DFT results

W replacing Ni at the Σ5 (310) symmetric tilt boundary about [001] in fluorite-structured NiSi2, substituting for Ni 0.9 Å from the boundary plane, one solute atom per 0.92 nm² by r2SCAN (remark: not checked against measurements) -> segregation energy relative to a substitutional site in bulk NiSi2 (negative = favorable segregation) -0.31 eV